Calculations on a surface In atom (bonded to 5 O; 1.5 Å below the adsorbate-free surface's top heavy atom) beside the adsorbed product of the step O-H* + Hf(NMe2)4 → O-Hf(NMe2)3* + HNMe2 on hydroxyl-terminated bixbyite In2O3(111) with 3.4 bridging OH groups per square nanometer (0.56 nm⁻² coverage) with r2SCAN ΔSCF on r2SCAN+rVV10 geometries (remark: its lab check passed, but had no case like this; the product may have lower forms; less sure, as electrons probably drifted into a level that the hole pulls down) yield a core-level In 3d5/2 binding-energy shift (relative to the substrate's own line) of 0.50 eV and a final-state (screening) part of the In 3d5/2 shift (relative to the substrate's own line) of 0.04 eV.
With r2SCAN ΔSCF on r2SCAN+rVV10 geometries, we obtain for an In atom (bonded to 3 C, and to Al and 2 Ru of the surface) of intact adsorbed InMe3 on clean RuAl(110) (1.00 nm⁻² coverage) (remark: not checked against measurements; at best metastable, as a reacted form is lower) a core-level In 3d5/2 binding-energy shift (relative to In bonded to 3 C in gaseous InMe3, after adding the adsorbate-free surface's work function) of -2.15 eV, an initial-state part of the In 3d5/2 shift (relative to In bonded to 3 C in gaseous InMe3, after adding the adsorbate-free surface's work function) of 0.61 eV and a final-state (screening) part of the In 3d5/2 shift (relative to In bonded to 3 C in gaseous InMe3, after adding the adsorbate-free surface's work function) of -2.76 eV.
Calculations on an In atom (bonded to 3 C, and to O of the surface) of intact adsorbed InMe3 on α-cristobalite SiO2(101) with 4.9 single silanols per nm² (coverage 0.61 per nm²) with PBEsol ΔSCF on r2SCAN+rVV10 geometries (remark: not checked against measurements) yield a core-level In 3d5/2 binding-energy shift (relative to In bonded to 3 C in gaseous InMe3) of -1.04 eV.
With PBEsol ΔSCF on r2SCAN+rVV10 geometries, we obtain for a surface In atom (bonded to 3 P, and to O of the adsorbate; 0.5 Å below the adsorbate-free surface's top heavy atom) beside intact adsorbed EtOH on clean InP(110) (0.68 nm⁻² coverage) (remark: its lab check passed, but had no case like this) a core-level In 3d5/2 binding-energy shift (relative to the substrate's own line) of 0.09 eV.
With RPBE ΔSCF on r2SCAN+rVV10 geometries, we obtain for an In atom (bonded to N and 2 C) of gaseous (bis(trimethylsilyl)amido)diethylindium (InEt2(hmds)) (one molecule in free space) (remark: its lab check passed, but lacked some of these elements) a core-level In 3d5/2 binding-energy shift (relative to In bonded to 3 C in gaseous InMe3) of -0.26 eV.
With HSE06 ΔSCF on r2SCAN+rVV10 geometries, we obtain for an In atom (bonded to 3 Cl, and to 2 O of the surface) of intact adsorbed InCl3 on bare amorphous InGaZnO4 substrate (0.86 nm⁻² coverage) (remark: not checked against measurements; one small patch, and a learned potential made the glass) a core-level In 3d5/2 binding-energy shift (relative to In bonded to 3 Cl in gaseous InCl3) of -2.05 eV.
Calculations on an In atom (in C2H6In; bonded to 2 C, and to Cl of the surface) of reacted InMe3 (split into C2H6ClIn (with Cl from the slab, with no bond to the surface) and CH3 (on Si)) on Si(100)-(2×1), with one Cl on each dimer atom (coverage 0.85 per nm²) with HSE06 ΔSCF on r2SCAN+rVV10 geometries (remark: not checked against measurements; other products may be lower) yield a core-level In 3d5/2 binding-energy shift (relative to In bonded to 3 C in gaseous InMe3) of -0.06 eV.
Calculations on an In atom (in C2H6In; bonded to 2 C, and to 3 Ru of the surface) of the adsorbed product of the step InMe3 → InMe2* + Me* on bare Ru(0001) (coverage 0.99 per nm²) with r2SCAN ΔSCF on r2SCAN+rVV10 geometries (remark: not checked against measurements; the product may have lower forms) yield a core-level In 3d5/2 binding-energy shift (relative to In bonded to 3 C in gaseous InMe3, after adding the adsorbate-free surface's work function) of -2.02 eV, an initial-state part of the In 3d5/2 shift (relative to In bonded to 3 C in gaseous InMe3, after adding the adsorbate-free surface's work function) of 0.94 eV and a final-state (screening) part of the In 3d5/2 shift (relative to In bonded to 3 C in gaseous InMe3, after adding the adsorbate-free surface's work function) of -2.96 eV.
With r2SCAN ΔSCF on r2SCAN+rVV10 geometries, we obtain for an In atom (in CH3In; bonded to C, and to 3 Cu of the surface) of reacted InMe3 (split into CH3In (on Cu) and 2 × CH3 (on Cu)) on clean Cu(111) (1.14 nm⁻² coverage) (remark: not checked against measurements; other products may be lower) a core-level In 3d5/2 binding-energy shift (relative to In bonded to 3 C in gaseous InMe3, after adding the adsorbate-free surface's work function) of -1.57 eV, an initial-state part of the In 3d5/2 shift (relative to In bonded to 3 C in gaseous InMe3, after adding the adsorbate-free surface's work function) of 1.68 eV and a final-state (screening) part of the In 3d5/2 shift (relative to In bonded to 3 C in gaseous InMe3, after adding the adsorbate-free surface's work function) of -3.25 eV.
With r2SCAN ΔSCF on r2SCAN+rVV10 geometries, we obtain for an In atom (in C2H6In; bonded to 2 C, and to O and Ge of the surface) of reacted InMe3 (split into C2H6In (on Ge and O) and CH3 (on Si)) on Si0.5Ge0.5(100), with OH on each dimer's Si and H on its Ge, on alternate sides of the row (coverage 0.82 per nm²) (remark: not checked against measurements; one random arrangement of the alloy; other products may be lower) a core-level In 3d5/2 binding-energy shift (relative to In bonded to 3 C in gaseous InMe3) of -1.67 eV, an initial-state part of the In 3d5/2 shift (relative to In bonded to 3 C in gaseous InMe3) of 0.41 eV and a final-state (screening) part of the In 3d5/2 shift (relative to In bonded to 3 C in gaseous InMe3) of -2.08 eV.
With PBEsol ΔSCF on r2SCAN+rVV10 geometries, we obtain for an In atom (bonded to 3 Cl, and to 2 O of the surface) of intact adsorbed InCl3 on hydroxylated α-Al2O3(0001), with 15.3 bridging OH per nm² (coverage 0.73 per nm²) (remark: not checked against measurements) a core-level In 3d5/2 binding-energy shift (relative to In bonded to 3 Cl in gaseous InCl3) of -3.96 eV.
Calculations on an In atom (bonded to 3 Cl, and to N of the surface) of intact adsorbed InCl3 on β-Si3N4(0001) surface with 6.0 NH2 and 6.0 NH groups per nm² (0.67 nm⁻² coverage) with r2SCAN ΔSCF on r2SCAN+rVV10 geometries (remark: not checked against measurements) yield a core-level In 3d5/2 binding-energy shift (relative to In bonded to 3 Cl in gaseous InCl3) of -3.57 eV, an initial-state part of the In 3d5/2 shift (relative to In bonded to 3 Cl in gaseous InCl3) of -2.46 eV and a final-state (screening) part of the In 3d5/2 shift (relative to In bonded to 3 Cl in gaseous InCl3) of -1.11 eV.
Calculations on an In atom (bonded to 3 C, and to O of the surface) of intact adsorbed InMe3 on Mo(110) with half a monolayer of O adsorbed at three-fold hollows in a (2×1) pattern (0.89 nm⁻² coverage) with RPBE ΔSCF on r2SCAN+rVV10 geometries (remark: not checked against measurements; at best metastable, as a reacted form is lower) yield a core-level In 3d5/2 binding-energy shift (relative to In bonded to 3 C in gaseous InMe3, after adding the adsorbate-free surface's work function) of -1.90 eV.